First-principles data

crystal & symmetry & case & theory & remark & result \\
\hline
Zn₂Mg(001) surface & C2/c & 4.8 Å film & r2SCAN meta-GGA & - & density of states within about 0.2 eV of the Fermi level 0.435 states/eV per atom \\
FeCsI₂Br & C2/m & - & HISS & doubtful: it relaxed to a cell whose proportions differ from the given one's by over 8% & net moment 0.80 μB/atom \\
Na3TeH & Pm-3m & - & MACE-MPA-0 (machine-learned potential) & - & shear modulus (Hill average) 20.55 GPa; Young's modulus (Hill average) 49.38 GPa; elastic constant C11 53.88 GPa; elastic constant C12 14.39 GPa; elastic constant C44 21.11 GPa; Poisson's ratio (Hill average) 0.201 \\
ZrHf₂S₄Se₂ & P3m1 & neutral S self-interstitial, 36-atom cell & HSE06+D3(BJ) & - & theoretical widest gap near the Fermi level 1.278 eV; theoretical gap between filled and empty levels 1.278 eV \\
scandium tantalate & Pmn2₁ & - & rMS-RPBEl & doubtful: it includes the strain energy of another functional's geometry & energy of formation -2.98 eV/atom \\
Yb₂OS₂(010) surface & P2₁/c & 6.7 Å film & DFT (PBEsol) & 4f levels left out & ionization energy 5.96 eV \\
Cu₂NiMn & I4̄m2 & - & DFT (PBEsol) & - & elastic constant C12 145.2 GPa; elastic constant C13 142.3 GPa; elastic constant C33 235.8 GPa; elastic constant C44 110.5 GPa; largest spin moment on one atom 3.361 μB; Poisson's ratio (Hill average) 0.305 \\
211 MAX phase AlTi₂C & - & Cl dopant on a C site, 1 in 8 & HISS & - & density of states within about 0.4 eV of the Fermi level 0.324 states/eV per atom \\
NiV & Pnma & Ti dopant on a vanadium site (10-fold site), 1 in 16 & HSE06 hybrid DFT & - & density of states within about 0.4 eV of the Fermi level 0.557 states/eV per atom \\
Al₃CoRh₂ & P4/mmm & - & MACE-MPA-0 (machine-learned potential) & - & volume 12.9 Å³/atom \\
CoMo₅Nb₆ & C2/m & neutral vacant Mo site (site 2 of 3), 24-atom cell & r2SCAN meta-GGA & - & mean outward shift of the defect site's first shell of neighbours -0.038 Å; largest shift of a host atom 0.046 Å \\
ordered In₀.₈₇₅Ga₀.₁₂₅Se & - & neutral vacant In site (site 3 of 3) in a sheet, 32-atom cell & r2SCAN meta-GGA & - & height between the outermost atoms 5.928 Å; mean outward shift of the defect site's first shell of neighbours -0.611 Å; largest shift of a host atom 1.169 Å \\
LaLi₂NaP₂ & P3̄m1 & - & DFT (PBEsol) & - & mean electron mass 0.41 m_e \\
AlRu₂Nb & Fm3̄m & Mo dopant on a Nb site, 1 in 8 & rVV10 & - & substitution energy 1.30 eV \\
Zr2Sn & Pnma & - & SG4 & doubtful: it includes the strain energy of another functional's geometry & energy of formation -0.59 eV/atom \\
IrCrTi₂(110) surface & Fm3̄m & 8.6 Å film & PBEsol+DMFT & - & largest lasting moment of a d shell in the paramagnet 3.762 μB; largest instantaneous moment of a d shell 3.957 μB \\
ordered Mg₇In₀.₅Ga₀.₅ & P4/mmm & Pb dopant on a Ga site, 1 in 4 & r2SCAN meta-GGA & doubtful & density of states within about 0.4 eV of the Fermi level 0.351 states/eV per atom \\
Nb₂Ta₆CN₃ & P2/m & W dopant on a Nb site, 1 in 4 & r²SCAN+SOC & - & density of states within about 0.4 eV of the Fermi level 0.400 states/eV per atom \\
Cu₄Ni₂Sc & I4/mmm & - & PET-OMat-S (machine-learned potential) & - & volume 12.9 Å³/atom \\
AgAu₃Cs₄ & Pmm2 & neutral vacant Au site (site 3 of 3), 32-atom cell, from the pure elements & r2SCAN meta-GGA & - & defect formation energy 0.71 eV \\
NaCl-type cerium monoxide(001) surface & - & 9.8 Å film & DFT (PBEsol) & - & theoretical band gap 0.00 eV \\
ordered GaP₀.₈Sb₀.₂ & Cm & Cd dopant on a Ga site (site 3 of 5), 1 in 15 & PET-MAD-S 1.6+D3(BJ) (machine-learned potential) & - & substitution energy 0.90 eV \\
B20 RuGe & P213 & Co substituting for Ru, 1 in 16 & r2SCAN meta-GGA & - & substitution energy 0.37 eV \\
VRh2Ga & I4/mmm & - & PBEsol+DMFT & - & largest lasting moment of a d shell in the paramagnet 0.571 μB; largest instantaneous moment of a d shell 1.874 μB \\